First-principles data

BaPd2AuP (P4/nmm, #129) was studied in r²SCAN, where its calculated band gap equals 0.00 eV. Within r²SCAN, TbInTa2O8 (P2) is found to have a bulk modulus of 151 GPa.